Simulation summary

Crystal & Symmetry & Case & Theory & Result \\
\hline
Zn$_{2}$SrRb$_{3}$F$_{9}$ & P$\bar{3}$m1, no. 164 & - & DFT-r2SCAN & energy separation between the two highest valence bands 0.00 eV \\
Sn$_{2}$RhY$_{2}$ & C2/m, no. 12 & 119Sn Mössbauer resonance & DFT-r2SCAN & site-averaged isomer shift δ$_{IS}$ (CaSnO$_{3}$ or SnO$_{2}$ reference) 1.76 mm/s \\